Calculated properties

| formula | space group | method | remark | ΔE_mix vs. Fm-3m GaN and Fm-3m GaAs [meV per atom] |
|---|---|---|---|---|
| Ga4As3N | Pm-3m | SCAN+rVV10 | doubtful: it includes the strain energy of another functional's geometry | 368.8 |